compound; space group; method; result
CoZrB4; Pbam; r²SCAN; "bare Drude plasma energy 2.98 eV; lowest of the three principal unscreened plasma energies 2.34 eV; lowest plasmon energy 22.72 eV; solar absorptivity of the opaque material 47 %; T_vis of a 10 nm film 31 %; bandwidth of hyperbolic dispersion 0.00 eV"
Sn2Rh2Ca; P4/nmm; r²SCAN; product of resistivity and electron mean free path along the least favourable axis 41.9 ×10⁻¹⁶ Ω m²
Zn9Mg2Ca; R-3m; r²SCAN; "Ca 3d partial density of states at the Fermi level per eV per Ca atom 0.46; Zn 3d partial density of states at the Fermi level per eV per Zn atom 0.007"
Sc2SiO7C; P-1; r²SCAN; "electron effective mass for density of states calculations 7.0 mₑ; effective conduction band density of states (300 K) 4.7e+20 per cm³; energy offset of the second conduction band from the first 0.23 eV; hole effective mass 6.3 mₑ; mh* (DOS) 6.9 mₑ; Nv at room temperature 4.6e+20 per cm³"
Ga6Cu3Co; P3m1; r²SCAN; DOS at EF 0.22 per eV per atom
Nb2TaTe2Se4; P3m1; r2SCAN+rVV10; DOS at EF 0.43 per eV per atom
Ga5CoZr3; P-62m; r²SCAN; "shortest Co–Ga bond length 2.54 Å; smallest gallium–gallium separation d_min 2.57 Å; shortest Zr–Co bond length 2.62 Å"
Pd2Co2Zr7; Imm2; r²SCAN; "L* 79; a* coordinate in CIELAB color space 0.00; b* (CIELAB color) 2; C*ab 2"
In2Pd2Ba; C2/m; r²SCAN; "principal EFG component Vzz at the Ba site -8.71 ×10²¹ V/m²; Ba quadrupolar asymmetry parameter ηQ 0.26; size of the Ba NMR quadrupolar coupling CQ 49.7 MHz; Ba NQR frequency ν_NQR (highest line) 25.1 MHz; principal EFG component Vzz at the Pd site 9.72 ×10²¹ V/m²; Pd quadrupolar asymmetry parameter ηQ 0.53"
ZnYCsBr6; P312; HSE; calculated band gap Eg 4.7 eV
SrCu3O4; Pm-3n; r²SCAN; "second-order elastic constant C11 287 GPa; second-order elastic constant C12 89.5 GPa; second-order elastic constant C44 66.4 GPa"
Ba2IrPtGe; P4/nmm; r²SCAN; V/N 29 Å^3/atom
Ag5KF6; C2/m; r²SCAN; "hole mass along an axis tilted 2° from [10−1] 1.1 mₑ; hole mass along an axis tilted 6° from [101] 11 mₑ; hole eff. mass (b direction) 19 mₑ"
NpUSr2S6; P2_1/c; r2SCAN+rVV10; "U magnetic moment 1.84 Bohr magnetons; Np magnetic moment 2.97 Bohr magnetons"
Ni5BaAs2; Immm; r²SCAN; "Ba 5d partial density of states at the Fermi level per eV per Ba atom 0.36; Ni 3d partial density of states at the Fermi level per eV per Ni atom 0.82; As 4s partial density of states at the Fermi level per eV per As atom 0.024; As 4p partial density of states at the Fermi level per eV per As atom 0.43"
TaF5; Cc; r2SCAN + SOC; "valence-band spin-splitting energy 1 meV; spin splitting of the conduction band 51 meV"